Calculated properties

With AM05, we obtain for a neutral lanthanum monovacancy in In₂AuLa₃Mg₃ (space group P31m) (27-atom supercell, referenced to the pure elements) (remark: doubtful: it includes the strain energy of another functional's geometry) a ΔE_f of 3.2 eV.
Calculations on cadmium replacing copper in CuAgScY (space group P4mm) (substitution level 1/8) with DFT-PBEsol yield a density of states N(E) averaged over approximately E_F ± 0.4 eV of 0.867 states/eV per atom.
Calculations on Ga₈P₂As₄BiSb (space group I-42m) with GFN1-xTB (tight binding) yield a compression modulus of 55 GPa.
Calculations on YCu2Zn3 (space group P6/mmm) with vdW-DF2 yield a density of states N(E) averaged over approximately E_F ± 0.4 eV of 0.458 states/eV per atom.